DFT results

r2SCAN+rVV10 gives the reaction O-H* + Ru(tmm)(CO)3 → O-Ru(CO)3(tmm·H)* (Ru(tmm)(CO)3 = tricarbonyl(trimethylenemethane)ruthenium) at a full inhibitor layer of aniline (bound by aniline → C6H6N* + H*; 1.4 per nm²), less one molecule per cell, on dried a-SiO2 with strained, exposed Si sites and 1.4 free OH/nm² (surface cell area 1.45 nm²) (remark: one patch of a glass that a learned potential made; the slab has a lower form) a transition-state H–C distance (reacting atoms) of 1.90 Å, a transition-state Ru–O distance (reacting atoms) of 2.71 Å, a transition-state O–H distance (reacting atoms) of 0.99 Å and a transition-state Ru–C distance (reacting atoms) of 3.11 Å.